Crystal, Space group, Method, Result, measured
V6Sr8O19, #5, r2SCAN+U shifted to the HSE06 gap, static refractive index n(0) 2.34; electronic dielectric constant 5.50; n(589 nm) 2.75; optical anisotropy Δn in the long-wavelength limit 0.095; Δn(589 nm) 1.292; direct absorption onset at α = 1 μm⁻¹ 1.87 eV, -
Ba2(HF2)(PF6)F2, P-1, r2SCAN shifted to the HSE06 gap, static refractive index n(0) 1.45; electronic dielectric constant 2.09; n(589 nm) 1.45; optical anisotropy Δn in the long-wavelength limit 0.037; Δn(589 nm) 0.038; Vd 110, -
C7H7CaNO6, C2/c, r2SCAN+rVV10 shifted to the HSE06 gap, static refractive index n(0) 1.68; electronic dielectric constant 2.81; n(589 nm) 1.71; optical anisotropy Δn in the long-wavelength limit 0.310; Δn(589 nm) 0.339; Vd 29, -
V3Rb4F10, #139, r2SCAN+U shifted to the HSE06 gap, static refractive index n(0) 1.52; electronic dielectric constant 2.31; n(589 nm) 1.53; optical anisotropy Δn in the long-wavelength limit 0.002; Δn(589 nm) 0.002; Vd 71, -
TaAc3O7, #63, r2SCAN shifted to the HSE06 gap, static refractive index n(0) 2.01; electronic dielectric constant 4.05; n(589 nm) 2.05; optical anisotropy Δn in the long-wavelength limit 0.028; Δn(589 nm) 0.030; Vd 38, -
Pt2CoK2S4, #12, r2SCAN shifted to the HSE06 gap, static refractive index n(0) 2.47; electronic dielectric constant 6.10; n(589 nm) 2.82; optical anisotropy Δn in the long-wavelength limit 0.275; Δn(589 nm) 0.454; direct absorption onset at α = 1 μm⁻¹ 2.19 eV, -
VP4O12, #12, r2SCAN+U shifted to the HSE06 gap, static refractive index n(0) 1.62; electronic dielectric constant 2.61; n(589 nm) 1.66; optical anisotropy Δn in the long-wavelength limit 0.186; Δn(589 nm) 0.247; Vd 15, -
CaBa2Te3, #70, r2SCAN+rVV10 shifted to the HSE06 gap, static refractive index n(0) 2.38; electronic dielectric constant 5.65; n(589 nm) 2.59; optical anisotropy Δn in the long-wavelength limit 0.005; Δn(589 nm) 0.013; direct absorption onset at α = 1 μm⁻¹ 2.73 eV, -
MnCs2O4, #9, r2SCAN+U shifted to the HSE06 gap, static refractive index n(0) 1.85; electronic dielectric constant 3.44; n(589 nm) 2.18; optical anisotropy Δn in the long-wavelength limit 0.027; Δn(589 nm) 0.309; direct absorption onset at α = 1 μm⁻¹ 2.11 eV, -
MnZr(AsO4)2, I-4m2, r2SCAN+U shifted to the HSE06 gap, static refractive index n(0) 1.91; electronic dielectric constant 3.65; n(589 nm) 1.94; optical anisotropy Δn in the long-wavelength limit 0.112; Δn(589 nm) 0.117; Vd 42, -
C18H24N6O6S2, #2, r2SCAN+rVV10 shifted to the HSE06 gap, static refractive index n(0) 1.74; electronic dielectric constant 3.01; n(589 nm) 1.78; optical anisotropy Δn in the long-wavelength limit 0.220; Δn(589 nm) 0.273; Vd 19, -
MnP2O8, #15, r2SCAN+U shifted to the HSE06 gap, static refractive index n(0) 1.88; electronic dielectric constant 3.53; n(589 nm) 1.96; optical anisotropy Δn in the long-wavelength limit 0.151; Δn(589 nm) 0.178; Vd 14, -
MnYO3, #14, r2SCAN+U shifted to the HSE06 gap, static refractive index n(0) 2.06; electronic dielectric constant 4.24; n(589 nm) 2.13; optical anisotropy Δn in the long-wavelength limit 0.178; Δn(589 nm) 0.241; Vd 17, "MnYO3 (hexagonal, P63cm): refractive index 4 (far infrared, 15 to 50 cm-1, far-infrared transmission)"
FeHF4, #15, r2SCAN+U+rVV10 shifted to the HSE06 gap, static refractive index n(0) 1.54; electronic dielectric constant 2.37; n(589 nm) 1.56; optical anisotropy Δn in the long-wavelength limit 0.074; Δn(589 nm) 0.078; Vd 40, -
Ru3Sr2O8, #12, r2SCAN shifted to the HSE06 gap, static refractive index n(0) 2.42; electronic dielectric constant 5.83; n(589 nm) 3.01; optical anisotropy Δn in the long-wavelength limit 0.523; Δn(589 nm) 1.411; direct absorption onset at α = 1 μm⁻¹ 1.98 eV, -
C13H10N2O3, #2, r2SCAN+rVV10 shifted to the HSE06 gap, static refractive index n(0) 1.88; electronic dielectric constant 3.55; n(589 nm) 1.99; optical anisotropy Δn in the long-wavelength limit 0.476; Δn(589 nm) 0.625; Vd 8.1, -